Calculated properties

Formula  Space group  Method  Remark  Mixing energy relative to In3Al3As4Sb2 and Ga3Al3As4Sb2 in the Cm structure [meV per atom]
In2GaAl3As4Sb2  Cm  HSE  doubtful: it includes the strain energy of another functional's geometry  21.38